When In2CuCa (space group Cmcm, #63) (pressurized to 2 GPa) is calculated with vdW-DF-cx, the density of states within about 0.2 eV of the Fermi level is 0.291 states/eV per atom.
When AgNi2Ta (space group P4/mmm, #123) is calculated with vdW-DF2, the density of states within about 0.2 eV of the Fermi level is 0.955 states/eV per atom and the mean Fermi velocity is 2.478 10⁵ m/s.
When Ga2Hf (space group Cmcm, #63) is calculated with BEEF-vdW, the density of states within about 0.2 eV of the Fermi level is 0.539 states/eV per atom.
We ran HSE on MoV2S6 (space group R-3) (+1.6% uniaxial strain along [11-20]) and found that its density of states within about 0.2 eV of the Fermi level is 0.466 states/eV per atom.
When NiRuGe2 (space group P4/mmm, #123) is calculated with LDA, the density of states within about 0.2 eV of the Fermi level is 0.489 states/eV per atom and the mean Fermi velocity is 4.298 10⁵ m/s.
When AlHf2Si2 (space group Immm, #71) (under biaxial strain of +1.6% in the (010) plane) is calculated with vdW-DF3-opt2, the density of states within about 0.2 eV of the Fermi level is 0.424 states/eV per atom.
When vanadium monoboride (VB) (space group Pnma, #62) is calculated with r²SCAN, the density of states within about 0.2 eV of the Fermi level is 0.248 states/eV per atom.
We ran HSEsol on Sc3ZnAl2 (space group P4/mmm) (+1.5% biaxial strain in the (110) plane) and found that its density of states within about 0.2 eV of the Fermi level is 0.402 states/eV per atom, its energy relative to the unstrained cell is 5.204 meV/atom and its mean in-plane stress, positive in tension is 2.927 GPa.
We ran GGA-PBEsol on Au2Mo3 (space group I4/mmm, #139) and found that its density of states within about 0.2 eV of the Fermi level is 0.827 states/eV per atom.
When Pt2VSe4Te2 (space group C2/m, #12) is calculated with optPBE-vdW, the density of states within about 0.2 eV of the Fermi level is 0.578 states/eV per atom, the spin polarisation near the Fermi level is 65.08 % and the largest spin moment on one atom is 1.567 μB.
When Zn4CuGaAs (space group P4/mmm) is calculated with optB88-vdW, the density of states within about 0.2 eV of the Fermi level is 0.326 states/eV per atom.
We ran optB88-vdW on CaCo2SiSb (space group I4mm) (-1.2% biaxial strain in the (001) plane) and found that its density of states within about 0.2 eV of the Fermi level is 0.558 states/eV per atom.
We ran r2SCAN-L on CoAsTe (space group Pmn2_1, #31) (using the IrAsTe cell parameters) and found that its density of states within about 0.2 eV of the Fermi level is 0.212 states/eV per atom.
We ran LDA on Ti2SbP (space group P6_3/mmc, #194) and found that its density of states within about 0.2 eV of the Fermi level is 0.344 states/eV per atom.
When CuNi2Ta (space group Pmmm, #47) (using the TaPt2Cu cell parameters) is calculated with OFR2, the density of states within about 0.2 eV of the Fermi level is 0.844 states/eV per atom and the mean Fermi velocity is 3.269 10⁵ m/s.
When Cu2As (space group Fm-3m, #225) (using the Rh2As cell parameters) is calculated with GGA-PBEsol, the density of states within about 0.2 eV of the Fermi level is 0.392 states/eV per atom and the mean Fermi velocity is 7.978 10⁵ m/s.
We ran HSE on AlPtLa2 (space group Amm2, #38) and found that its density of states within about 0.2 eV of the Fermi level is 0.959 states/eV per atom and its mean Fermi velocity is 2.758 10⁵ m/s.
We ran optB88-vdW on Fe3Co2 (space group C2/m, #12) (under biaxial strain of +2.4% in the (001) plane) and found that its density of states within about 0.2 eV of the Fermi level is 0.831 states/eV per atom, its spin polarisation near the Fermi level is -61.59 % and its largest spin moment on one atom is 2.582 μB.
We ran SCAN on BaLaPd2As2 (space group P-3m1) and found that its density of states within about 0.2 eV of the Fermi level is 0.255 states/eV per atom.
When Ni3Ge (space group P6_3/mmc, #194) (using the Ni3Sn cell parameters) is calculated with GGA-PBEsol, the density of states within about 0.2 eV of the Fermi level is 0.844 states/eV per atom.
We ran r2SCAN+rVV10 on Ag4Rh (space group I4/m, #87) (uniaxially strained by +2.4% along [001], zero transverse strain) and found that its density of states within about 0.2 eV of the Fermi level is 0.438 states/eV per atom.
When RuPd2Sc3 (space group P4/mmm, #123) is calculated with LDA, the density of states within about 0.2 eV of the Fermi level is 0.537 states/eV per atom.
When C54 TiSi2 (space group Fddd) (-3.6% biaxial strain in the (001) plane) is calculated with HSE, the density of states within about 0.2 eV of the Fermi level is 0.285 states/eV per atom, the energy relative to the unstrained cell is 43.66 meV/atom and the mean in-plane stress, positive in tension is -15.65 GPa.
When VRuHfN3 (space group Imm2, #44) (using the HfTiVN3 cell parameters) is calculated with TM, the density of states within about 0.2 eV of the Fermi level is 0.583 states/eV per atom, the spin polarisation near the Fermi level is 63.14 % and the largest spin moment on one atom is 1.300 μB.
When Zn4AuZr (space group P6/mmm, #191) ((11-20) biaxial strain, ε_∥ = +1.6%, ε_⊥ = 0) is calculated with mBEEF, the density of states within about 0.2 eV of the Fermi level is 0.397 states/eV per atom.
We ran r²SCAN on SnCu2Au2Sb (space group I4mm, #107) (under biaxial strain of +1% in the (001) plane) and found that its density of states within about 0.2 eV of the Fermi level is 0.281 states/eV per atom and its mean in-plane stress, positive in tension is 0.904 GPa.
When MoSnS4 (space group Cm, #8) is calculated with r2SCAN+rVV10, the density of states within about 0.2 eV of the Fermi level is 0.291 states/eV per atom.
When Cu3Sr (space group R-3m, #166) is calculated with HSE, the density of states within about 0.2 eV of the Fermi level is 0.312 states/eV per atom and the mean Fermi velocity is 8.435 10⁵ m/s.
We ran LDA on In2Al2N2PAs (space group Pmm2, #25) and found that its density of states within about 0.2 eV of the Fermi level is 0.179 states/eV per atom.
When tantalum diselenide (TaSe2) (space group R-3m, #166) is calculated with LDA, the density of states within about 0.2 eV of the Fermi level is 0.563 states/eV per atom and the mean Fermi velocity is 4.812 10⁵ m/s.
We ran r2SCAN+SOC on Zn4HfSc3 (space group P4/mmm, #123) and found that its density of states within about 0.2 eV of the Fermi level is 0.752 states/eV per atom.
When LiAuCa (space group Imm2, #44) (pressurized to 1.5 GPa) is calculated with r²SCAN, the density of states within about 0.2 eV of the Fermi level is 0.453 states/eV per atom.